First-principles data

r2SCAN meta-GGA run on HfInCuS3 in Cmcm finished: dNN(Cu–S) = 2.27 angstrom, dNN(Hf–S) = 2.57 angstrom, dNN(In–S) = 3.08 angstrom
r²SCAN+rVV10 run on AgTbBaTe3 in Cmcm finished: splitting of the top two valence bands = 0.00 eV
r2SCAN meta-GGA run on OsLi7O6 in P1 finished: volume = 8.8 A^3/atom
r²SCAN + SOC run on Mn3Sc2Si5 in Ibam finished: magnetic anisotropy energy density = 0.17 MJ/m³, magneto-crystalline anisotropy energy E_MCA = 0.052 meV per magnetic atom, spin magnetisation = 0.05 T
r²SCAN+rVV10 run on Sc5SbTe5 in C2/m finished: density of states at the Fermi level = 0.41 per eV per atom
r²SCAN+rVV10 run on BiCa in P63/mmc finished: Fermi-level DOS projected onto Ca 3d orbitals (per eV per Ca atom) = 0.13, Fermi-level DOS projected onto Bi 6s orbitals (per eV per Bi atom) = 0.014, Fermi-level DOS projected onto Bi 6p orbitals (per eV per Bi atom) = 0.36
r2SCAN meta-GGA run on Al8Ca3Ba in P3m1 finished: shortest Al–Al distance = 2.79 angstrom, dNN(Ca–Al) = 3.31 angstrom, dNN(Ba–Al) = 3.37 angstrom
r²SCAN+rVV10 run on Tl2CeAg2Te4 in C2/m finished: Ce 4f PDOS per atom integrated over occupied states = 1.1, occupied Ce 4f band center relative to the valence band maximum = -0.83 eV, Te 5s PDOS per atom integrated over occupied states = 1.7, occupied Te 5s band center relative to the valence band maximum = -10.80 eV, Te 5p PDOS per atom integrated over occupied states = 4.4, occupied Te 5p band center relative to the valence band maximum = -2.17 eV
r²SCAN+U shifted to the HSE06 gap run on Cu2NiMn3(PO4)6 in P1 finished: static index of refraction (electronic only) = 2.02, high-frequency relative permittivity = 4.09, refractive index n (λ = 589 nm) = 2.25, Δn (long-wavelength limit) = 0.070, birefringence Δn at 589 nm = 0.148, direct absorption onset at α = 1 μm⁻¹ = 2.11 eV
r2SCAN meta-GGA run on TaCoGe in F-43m finished: Ge 4p PDOS per atom integrated over occupied states = 3.1, occupied Ge 4p band center relative to the valence band maximum = -3.01 eV
r2SCAN meta-GGA run on Al10Ru2Mg in Cmcm finished: reflectance at 450 nm = 60 %, reflectance at 550 nm = 58 %, reflectance at 633 nm = 55 %, reflectance at 650 nm = 54 %
r2SCAN meta-GGA run on PtVTa2 in Ama2 finished: density of states at the Fermi level = 0.82 per eV per atom